First-principles data

Compound	Space group	Case	Method	Remark	Result
Hf$_4$CN$_3$	Pm$\bar{3}$m, no. 221	neutral antisite C on the N sublattice, periodic cell with 32 atoms	DFT (r2SCAN)	-	density of states within about 0.4 eV of the Fermi level 0.261 states/eV per atom
Hf$_4$Ti$_2$C$_3$N$_3$	C2/m, no. 12	-	DFT (PBE)	-	density of states within about 0.4 eV of the Fermi level 0.265 states/eV per atom
orthorhombic dinickel silicide	-	neutral antisite Si on the Ni sublattice (site 1 of 2), periodic cell with 24 atoms	vdW-DF-cx	-	density of states within about 0.4 eV of the Fermi level 0.409 states/eV per atom
Ta$_6$CN$_2$	P$\bar{3}$1m, no. 162	-	DFT (PBE)	-	density of states within about 0.4 eV of the Fermi level 0.330 states/eV per atom
nickel (Ni)	-	Pd at a substitutional site, 1 in every 27 substituted	DFT (PBE)	-	density of states within about 0.4 eV of the Fermi level 1.532 states/eV per atom; spin polarisation near the Fermi level -68.95 %; net spin moment of the cell 17.25 μB; largest spin moment on one atom 0.671 μB
Zn$_2$C	Pnnm, no. 58	Li replacing Zn, 1 in every 16 substituted	DFT (PBEsol)	-	density of states within about 0.4 eV of the Fermi level 0.147 states/eV per atom
YNi$_2$Ge$_2$	I4/mmm, no. 139	neutral H interstitial, periodic cell with 25 atoms	DFT (r2SCAN)	-	density of states within about 0.4 eV of the Fermi level 0.556 states/eV per atom
PtBiSb	R3, no. 146	Si replacing Sb (site 2 of 2), 1 in every 8 substituted	rev-vdW-DF2	-	density of states within about 0.4 eV of the Fermi level 0.295 states/eV per atom
Ti$_3$NbSi$_8$	Amm2, no. 38	As replacing Si (next to 2 Nb, 4 Si and 2 Ti), with 6.25% arsenic	DFT (PBEsol)	-	density of states within about 0.4 eV of the Fermi level 0.397 states/eV per atom
IrRh4Al5	P4/m	neutral Ir-on-Rh antisite, 30-atom cell	DFT (PBEsol)	doubtful	density of states within about 0.4 eV of the Fermi level 0.275 states/eV per atom
Be4CuAl	Cm	neutral Be-on-Al antisite, under -4.5% of biaxial strain in the (110) plane, 36-atom cell	DFT (PBE)	-	density of states within about 0.4 eV of the Fermi level 0.159 states/eV per atom
niobium tungsten telluride NbWTe4	P-6m2	I-on-Te substitution (I_{Te}) (next to 3 W), 1-in-16 replacement	DFT (LDA)	doubtful: the average over energy may be far from the value at the Fermi level itself, and can even change the other way	density of states within about 0.4 eV of the Fermi level 0.476 states/eV per atom